{"formula": "tetragonal W2Al3", "sg": "I4/mmm, tetragonal", "xc": "PBEsol", "B_0 [GPa]": 162}